With LAK with a full core hole on r²SCAN geometries, we obtain for an O atom (neighbours In at 2.05 Å (which has 5 O), In at 2.10 Å (5 O), In at 2.15 Å (5 O)) in amorphous InGaZnO<sub>4</sub> (pristine structure from quench run 4, 1 eV line broadening, absolute energy scale set by the measured peak of ZnO) (remark: not checked against measurements; a learned potential made the glass) an O K-edge σ<sub>abs</sub> at peak 1 of 5 of 1.05 Mb, an O K-edge absorption cross section at the 2nd of 5 peaks of 0.71 Mb, an O K-edge absorption cross section at the 3rd of 5 peaks of 0.62 Mb, an O K-edge absorption cross section at the 4th of 5 peaks of 0.55 Mb and an O K-edge absorption cross section at the 5th of 5 peaks of 0.43 Mb.

Calculations on an O atom (neighbours Zn at 2.04 Å (which has 4 O), In at 2.14 Å (6 O), In at 2.15 Å (5 O), In at 2.17 Å (5 O)) in amorphous In-Zn oxide (In:Zn = 2:1) (defect-free, quenched sample 5, 1 eV broadening, energy scale calibrated to ZnO's measured peak) with LAK with a full core hole on r²SCAN geometries (remark: not checked against measurements; a learned potential made the glass) yield an O K-edge σ<sub>abs</sub> at peak 1 of 3 of 0.82 Mb, an O K-edge absorption cross section at the 2nd of 3 peaks of 0.75 Mb and an O K-edge absorption cross section at the 3rd of 3 peaks of 0.75 Mb.